Q: What does r2SCAN-D4//PBE0-D3(BJ) give for the gas-phase reaction TiCp2(NEtMe)2 → TiCp2(NEtMe) + NEtMe (remark: not checked against measurements)?
A: The bond-breaking enthalpy at 298 K is 182.3 kJ mol⁻¹.